{"formula": "MgSnPAs", "sg": "R3m", "xc": "PBEsol", "E_form [eV per atom]": -0.17}
{"formula": "NaHgAsS₃", "sg": "Cc", "xc": "r²SCAN+rVV10", "remark": "doubtful: it includes the strain energy of another functional's geometry", "E_form [eV per atom]": -0.56}
{"formula": "Zr₅C₂N₃", "sg": "R-3m", "xc": "LAK", "E_form [eV per atom]": -1.54}
{"formula": "NbVN₂", "sg": "P-62m", "xc": "LDA", "remark": "doubtful: it includes the strain energy of another functional's geometry", "E_form [eV per atom]": -1.53}